Crystal	Space group	System	Functional	Result
C10H12N2O8S2	P-1	-	r2SCANh	calculated minimum direct band gap 4.880 eV
Al2SeS	P-6m2	-	DFT-LDA	calculated minimum direct band gap 2.212 eV
GaAl2P3	P3m1	+0.8% uniaxial deformation along [0001]	GW (G₀W₀@PBE)	calculated minimum direct band gap 2.924 eV
AuAlGeSe4	I-4	in the unit cell of AuAlSiSe4	DFT-LDA	calculated minimum direct band gap 0.821 eV
In6TaVO8	Pmm2	+1.6% biaxial strain in the (001) plane	HSE06 hybrid DFT	calculated minimum direct band gap 2.389 eV; strain energy E_s 1.607 meV atom⁻¹; avg. in-plane stress (+ = tension) 0.867 GPa
C10H8As3O6Ta	C2	-	HSE12	calculated minimum direct band gap 2.799 eV
sodium oxide	Fd-3m	-	WC	calculated minimum direct band gap 1.545 eV
C5H5FBrN	P21/m	under 6 GPa	DFT-LDA	calculated minimum direct band gap 2.156 eV
carbon dioxide-I	-	under 3 GPa	DFT-LDA	calculated minimum direct band gap 6.835 eV
YAuOSe	Cmme	-	evGW0@PBEsol	calculated minimum direct band gap 0.858 eV
C34H44	P-1	at 1.5 GPa	HISS	calculated minimum direct band gap 2.249 eV; hole effective mass m_h* harmonically averaged over directions 5.297 m0
C6H8Cl2N2Ni	P2/c	-	HSE06 hybrid DFT	calculated minimum direct band gap 3.754 eV
Ga4AlAs3Sb2	Imm2	-	HLE16	calculated minimum direct band gap 0.373 eV
ZnSeO4	I41/a	-	vdW-DF2	calculated minimum direct band gap 2.724 eV
Al6N2P3As	P3m1	-	HSE06 hybrid DFT	calculated minimum direct band gap 0.192 eV
Sb2Se2Te	R-3m	-	HSE06+D3	calculated minimum direct band gap 0.878 eV